Task: estimate the GGA-PBEsol result for Cu4CdHgBr8 in Amm2.
Answer: calculated band gap 0.25 eV

Task: estimate the GGA-PBEsol result for Cr2Pd3Pt3 in Fmmm (ferromagnetic).
Answer: formation energy -0.16 eV/atom

Task: estimate the HLE16 result for HgB2C8N8 in P-3m1 (pressurized to 0.5 GPa).
Answer: mean electron effective mass 1.56 m_e

When unstrained Bi2O3 (α) is measured, the band gap is 2.85 eV (indirect).
Q: What does HSE06 give for epsilon-Bi2O3 in Pccn (uniaxially strained by +1% along [100])?
A: The calculated band gap is 3.26 eV.

Task: estimate the LDA result for Ca4Mg2As2BiSb in Cm (uniaxially strained by +1% along [001]) (remark: doubtful).
Answer: mean electron effective mass 0.14 m_e

Task: estimate the r²SCAN result for Sc2GeSe4 in Fd-3m.
Answer: mean electron effective mass 0.63 m_e

Q: What does r2SCAN+rVV10 give for Pt3GeS4 in Pmm2?
A: The density of states within about 0.2 eV of the Fermi level is 0.475 states/eV per atom.

Task: estimate the MGGAC result for Ag2CdSiS2Se2 in C2 (uniaxially strained by -1.6% along [010]).
Answer: calculated band gap 1.63 eV

Task: estimate the GGA-PBEsol result for BaCoCu2 in R-3m (remark: without LO-TO splitting).
Answer: highest zone-center phonon frequency 249 cm-1

Task: estimate the r²SCAN result for TaCu2 in I4/mmm.
Answer: bulk modulus 180 GPa

Task: estimate the r²SCAN result for Ca2Ir3As4 in P4mm (uniaxially strained by +1.5% along [001]).
Answer: lattice constant a 4.138 Å, lattice constant c 10.10 Å, density 9.184 g/cm³, mean distance to the nearest neighbour 2.597 Å, shortest distance from As to its first shell of neighbours 2.391 Å and longest distance from As to its first shell of neighbours 2.530 Å

Q: What does GGA-PBEsol give for Hg8Ag in I4/mmm?
A: The volume is 22.2 Å³/atom.

Task: estimate the HSE06 result for GaAl4N2P3 in R3m.
Answer: calculated smallest direct gap 0.455 eV

Task: estimate the LDA result for RbMgCuTe2 in I-4m2 (uniaxially strained by +3% along [110]) (remark: doubtful).
Answer: hole mass (harmonic mean over directions) 0.494 m_e

Q: What does r²SCAN give for ordered CdS0.5Se0.5 in P4/mmm (remark: doubtful: the gap is so narrow that the bands may be crossed or inverted)?
A: The calculated smallest direct gap is 1.035 eV.

Task: estimate the r²SCAN result for Mo3Co2Cu3 in R32 (fixed Mo3Ir2Cu3 cell).
Answer: calculated band gap 0.00 eV